Formula & Space group & Functional & Remark & Pugh ratio (K/G) & Longitudinal elastic wave velocity (vl) [km s⁻¹] & Transverse acoustic velocity [km s⁻¹] & Average speed of sound [km s⁻¹] & TD [K] & κph,min [W/mK] \\
\hline
Sr2Rh4Ga3Sn & P-4m2 & r2SCAN meta-GGA & metallic, and in good metals electrons carry most of the heat & 3.25 & 4.33 & 2.02 & 2.28 & 251 & 0.64 \\
LaYRh2Ga2 & P-3m1 & r2SCAN meta-GGA & metallic, and in good metals electrons carry most of the heat & 6.01 & 3.97 & 1.47 & 1.66 & 180 & 0.51 \\
NiPd3As8 & R-3 & r2SCAN meta-GGA & metallic, and in good metals electrons carry most of the heat & 1.90 & 5.23 & 2.91 & 3.24 & 370 & 0.91 \\
YSc4Ag5 & P4/mmm & r2SCAN meta-GGA & metallic, and in good metals electrons carry most of the heat & 2.53 & 4.47 & 2.28 & 2.55 & 277 & 0.67 \\
Sc4Ga3Sn & Imm2 & r2SCAN meta-GGA & metallic, and in good metals electrons carry most of the heat & 1.64 & 5.40 & 3.14 & 3.48 & 376 & 0.86 \\
Pd8Pt & I4/mmm & r2SCAN meta-GGA & metallic, and in good metals electrons carry most of the heat & 3.28 & 4.59 & 2.14 & 2.41 & 291 & 0.81 \\
La5ZnGa4 & P4/mmm & r2SCAN meta-GGA & metallic, and in good metals electrons carry most of the heat & 2.02 & 3.72 & 2.03 & 2.27 & 225 & 0.48 \\
Ti3CSb & Cmcm & r2SCAN meta-GGA & metallic, and in good metals electrons carry most of the heat & 1.94 & 6.34 & 3.50 & 3.90 & 468 & 1.2 \\
TiMn4Co10Ga5 & R-3m & r2SCAN meta-GGA & metallic, and in good metals electrons carry most of the heat & 1.93 & 6.04 & 3.34 & 3.73 & 489 & 1.4 \\
Y6Ag2Ge & P-62m & r2SCAN meta-GGA & metallic, and in good metals electrons carry most of the heat & 3.31 & 3.83 & 1.78 & 2.00 & 198 & 0.46 \\
Zr3Mn8In & P3m1 & r2SCAN meta-GGA & metallic, and in good metals electrons carry most of the heat & 1.17 & 4.88 & 3.08 & 3.39 & 397 & 0.95 \\
Bi3Te2Se2 & C2/m & r2SCAN+rVV10 & metallic, and in good metals electrons carry most of the heat & 4.01 & 2.33 & 1.01 & 1.14 & 104 & 0.23 \\
Er4(Te4O10)(SO4)4 & P-1 & r2SCAN meta-GGA & - & 1.10 & 3.45 & 2.21 & 2.43 & 295 & 0.73 \\
CsCu2NbTe4 & Pna2_1 & r2SCAN+rVV10 & - & 1.68 & 2.56 & 1.47 & 1.64 & 154 & 0.31 \\
Mg3Cu2Zn7 & R-3m & r2SCAN meta-GGA & metallic, and in good metals electrons carry most of the heat & 1.59 & 5.15 & 3.01 & 3.34 & 400 & 1.0 \\
KEu2CuS6 & Fddd & r2SCAN meta-GGA & - & 1.81 & 3.30 & 1.86 & 2.07 & 213 & 0.47 \\